First-principles data

## In4Al3As2Bi5 (R3m), on the lattice of In4Al3As2Sb5
PET-OMat-S (machine-learned potential) results
wavenumber of the lowest-lying optical phonon at the Brillouin zone centre (negative if imaginary): 13.32 cm-1

## MgSiAs2 (Pna21)
PET-MAD-S 1.6 (machine-learned potential) results
wavenumber of the lowest-lying optical phonon at the Brillouin zone centre (negative if imaginary): 65.42 cm-1

## InBSb₂ (R3m, No. 160)
SevenNet-l3i5 (machine-learned potential) results
wavenumber of the lowest-lying optical phonon at the Brillouin zone centre (negative if imaginary): 16.56 cm-1

## CrP2 (P-6m2)
PET-OMat-S+D3(BJ) (machine-learned potential) results
wavenumber of the lowest-lying optical phonon at the Brillouin zone centre (negative if imaginary): 301.0 cm-1

## epsilon-iron monosilicide (P2₁3, No. 198), ε_biax = +2% in the (001) plane
PBEsol results
wavenumber of the lowest-lying optical phonon at the Brillouin zone centre (negative if imaginary): 199.3 cm-1

## RuGa2 (Fddd), at 3 GPa
r²SCAN results
wavenumber of the lowest-lying optical phonon at the Brillouin zone centre (negative if imaginary): 83.05 cm-1

## Y₂H₂ClI₃ (P3m1, No. 156)
PET-OMat-S+D3(BJ) (machine-learned potential) results
wavenumber of the lowest-lying optical phonon at the Brillouin zone centre (negative if imaginary): 18.44 cm-1

## Co₂NiAl (P4/mmm, No. 123), [110] axis strained by -3%, remaining dimensions unchanged
HSE03 results
wavenumber of the lowest-lying optical phonon at the Brillouin zone centre (negative if imaginary): 175.6 cm-1

## Mn₂CoAl (F4̄3m, No. 216), +3% equibiaxial strain in (110), other strain components zero
PET-OMat-S+D3(BJ) (machine-learned potential) results
wavenumber of the lowest-lying optical phonon at the Brillouin zone centre (negative if imaginary): 210.3 cm-1

## Pd₂B (Pnnm, No. 58), uniaxial strain ∥ [001]: -1%
HSEsol results
wavenumber of the lowest-lying optical phonon at the Brillouin zone centre (negative if imaginary): 106.6 cm-1

## Sr2Ca2P2S (I4/mmm)
r²SCAN results
wavenumber of the lowest-lying optical phonon at the Brillouin zone centre (negative if imaginary): -62.20 cm-1

## Cs₄ZnSb₂ (R3̄m, No. 166)
HSE06 results
wavenumber of the lowest-lying optical phonon at the Brillouin zone centre (negative if imaginary): 20.47 cm-1